Computed values

With BEEF-vdW, we obtain for RhPdZnAl (P4mm) (remark: doubtful: it includes the strain energy of another functional's geometry) a heat of formation of -0.75 eV per atom.
Calculations on Mg2ZnN2 (I4/mmm) with GGA-PBEsol yield a heat of formation of -0.53 eV per atom.
With r²SCAN+D3(BJ), we obtain for a neutral Ti monovacancy (site 2 of 2) in Ti3C2O (C2/m) (36-atom cell) a mean density of states in a window of roughly ±0.4 eV centred on EF of 0.282 states/eV per atom.
Calculations on CoNi2B (Cmcm) with HSE yield a net spin moment of 0.66 μ_B/atom.
With r²SCAN, we obtain for a neutral Al monovacancy in AlNbO4 (P2/c) (48-atom cell) a net μ_spin per cell of 3 μ_B and a maximum spin magnetic moment on a single atom of 0.602 μ_B.
Calculations on a neutral Rh interstitial in Ca2RuRh3Si4 (P-4m2) (30-atom cell, from the pure elements) with GGA-PBEsol yield a defect formation energy of 1.23 eV.
Calculations on a neutral Cu interstitial in Cu2ZnI4 (I-42m) (35-atom cell, from the pure elements) with HSE (remark: doubtful: it includes the strain energy of another functional's geometry) yield a defect formation energy of 2.36 eV.
With PBEsol+SOC, we obtain for MgTaRh2 (P4/mmm) (remark: without LO-TO splitting) a highest-frequency Γ mode without LO–TO splitting of 288 1/cm.
With HSE, we obtain for an Ag-on-Pt substitution in L11 PtCu (R-3m) (1 in 16) a mean density of states in a window of roughly ±0.4 eV centred on EF of 0.342 states/eV per atom.
With rVV10, we obtain for neutral antisite Te on the S sublattice (site 4 of 5) in ordered Hf0.5Zr0.5S1.25Te0.75 (P1) (24-atom cell) (remark: doubtful: it relaxed to a cell whose proportions differ from the given one's by over 8%) a mean density of states in a window of roughly ±0.4 eV centred on EF of 0.218 states/eV per atom.
With HSE06@PBE, we obtain for the (110) facet of Rb2SiF6 (Fm-3m) (8.9 Å film) a computed lowest direct band-gap energy E_dir of 8.633 eV.
Calculations on the (100) facet of Pt2Ni (I4/mmm) (5.4 Å film) with MACE-MPA-0 (machine-learned potential) yield an E_surf of 1.89 J/m².
Calculations on a neutral As monovacancy (5-fold site) in NpAs2 (P4/nmm) (24-atom cell) with HSE yield a mean density of states in a window of roughly ±0.4 eV centred on EF of 0.332 states/eV per atom, a spin polarization near EF of 22.14 %, a net μ_spin per cell of 25.31 μ_B and a maximum spin magnetic moment on a single atom of 3.077 μ_B.
Calculations on the (110) facet of Fe4NiAl5 (P4/mmm) (4.0 Å film) with PBEsol+DMFT yield a maximum long-time d-shell magnetic moment in the paramagnetic phase of 1.718 μ_B and a maximum short-time (τ = 0) d-shell moment of 2.241 μ_B.
With HISS, we obtain for Y2ScIn3Se6 (C2/m) a computed lowest direct band-gap energy E_dir of 1.674 eV and a directionally averaged hole effective mass (harmonic mean) of 0.219 m_e.
With BEEF-vdW, we obtain for the (010) surface of TaRu3Co2Al4 (Amm2) (8.4 Å film) a mean density of states in a window of roughly ±0.2 eV centred on EF of 0.611 states/eV per atom, a spin polarization near EF of -0.73 % and a maximum spin magnetic moment on a single atom of 0.452 μ_B.
With r²SCAN+rVV10, we obtain for a neutral Al monovacancy (site 7 of 7) in Al7P6As (R3m) (56-atom cell) (remark: doubtful: the moment doesn't fit the electron count, so bands are partly filled on this k-mesh) a net μ_spin per cell of 1.222 μ_B and a maximum spin magnetic moment on a single atom of 0.388 μ_B.
Calculations on the (010) surface of Sc2WBiO8 (Cmmm) (6.9 Å film) with TASK (remark: doubtful) yield a work function φ of 5.99 eV.
With DFT-LDA, we obtain for the (101) surface of L10 VIr (P4/mmm) (13.1 Å film) (remark: doubtful: it includes the strain energy of another functional's geometry) an E_surf of 2.94 J/m².
With GGA-PBEsol, we obtain for a neutral Rh vacancy in Rh2Ga5 (P-1) (28-atom cell) a mean density of states in a window of roughly ±0.4 eV centred on EF of 0.275 states/eV per atom.
Calculations on an Au-on-Ag substitution (site 2 of 5) in SrLaAg10 (Pmmm) (1 in 20) with optPBE-vdW (remark: doubtful: it includes the strain energy of another functional's geometry) yield a ΔE_sub of -0.43 eV.
With r²SCAN, we obtain for a neutral In monovacancy (site 3 of 8) in ordered InP0.375As0.25Sb0.375 (Cm) (48-atom cell) (remark: doubtful: the moment doesn't fit the electron count, so bands are partly filled on this k-mesh) a net μ_spin per cell of 1.278 μ_B and a maximum spin magnetic moment on a single atom of 0.140 μ_B.
Calculations on a neutral Rb monovacancy in RbK2I3 (P-3m1) (24-atom cell) with GGA-PBEsol (remark: doubtful: the moment doesn't fit the electron count, so bands are partly filled on this k-mesh) yield a net μ_spin per cell of 0.706 μ_B and a maximum spin magnetic moment on a single atom of 0.057 μ_B.
With HSE, we obtain for SrAg3Ga9 (P-1) a mean density of states in a window of roughly ±0.4 eV centred on EF of 0.291 states/eV per atom.
Calculations on FeAg3F7 (Cmmm) with GGA-PBEsol (remark: not the ground state) yield a heat of formation of -1.40 eV per atom.
With HSE, we obtain for a neutral Ba monovacancy in Ba2LaCo2TaO8 (P4/mmm) (28-atom cell, from the pure elements) (remark: doubtful: it includes the strain energy of another functional's geometry) a defect formation energy of 6.77 eV.
Calculations on the (110) surface of InTaO3 (C2/m) (12.5 Å film) with HSE (remark: doubtful: it includes the strain energy of another functional's geometry) yield an E_surf of 0.47 J/m².
Calculations on Ca3Ti5SbO12 (Cm) (close pair) with r²SCAN+D3(BJ)-ATM yield a mean density of states in a window of roughly ±0.4 eV centred on EF of 0.292 states/eV per atom.
Calculations on a neutral Ga monovacancy (4-fold site) in La2Ir4CuGa3 (P-4m2) (30-atom cell, from the pure elements) with r²SCAN+SOC (remark: doubtful: it includes the strain energy of another functional's geometry) yield a defect formation energy of 2.83 eV.
Calculations on a Cu-on-Ag substitution in LaRhAgGa2 (Cmme) (1 in 6) with r²SCAN+SOC (remark: doubtful: it includes the strain energy of another functional's geometry) yield a ΔE_sub of -0.34 eV.
Calculations on the (001) facet of Ag2ZnF5 (Cmcm) (15.9 Å film) with HSE yield a mean density of states in a window of roughly ±0.2 eV centred on EF of 0.390 states/eV per atom.
With HSE06+D3, we obtain for a 2D slab of Te2As2S (R-3m) (2 layers) a mean nearest-neighbour (NN) spacing of 2.734 Å, a distance between the outermost atomic planes of 16.01 Å and a mean spacing of neighbouring layers of 9.672 Å.